| formula | symmetry | case | method | lattice parameter a [angstrom] | cell length c [angstrom] | mass density [g/cm3] | mean distance to the closest neighbouring atom [angstrom] | d_min(P–first shell) [angstrom] | maximum distance from P to its first-shell neighbors [angstrom] |
|---|---|---|---|---|---|---|---|---|---|
| Y2PTe2S | P-3m1 | at 8 GPa | r2SCAN | 3.774 | 10.87 | 6.146 | 2.721 | 2.794 | 2.794 |